Within transition-state theory on optB88-vdW//r2SCAN+rVV10, the reaction C5H9O2* + H* → tBuCOOH at a full inhibitor layer of pivalic acid (bound by tBuCOOH + OH* → C5H9O2* + H2O; 2.8 per nm²) on OH-terminated amorphous SiO$_{2}$ (4.1 OH nm⁻²) (1.45 nm² cell) (remark: r2SCAN+rVV10 missed its lab check on layers' densities and losses; an approximate top, which may be no true saddle; an unconfirmed saddle; one patch of a glass that a learned potential made; the loss may only thin the layer; the saddle covers only part of the step; the slab has a lower form; with estimated vibrations) is found to have a base-10 logarithm of the per-site net rate in s⁻¹ at 150 °C, assuming no competing reactions of -4.5, a base-10 logarithm of the per-site net rate in s⁻¹ at 250 °C, assuming no competing reactions of -0.1, a base-10 logarithm of the per-site net rate in s⁻¹ at 350 °C, assuming no competing reactions of 2.8 and a base-10 logarithm of the per-site net rate in s⁻¹ at 450 °C, assuming no competing reactions of 4.8.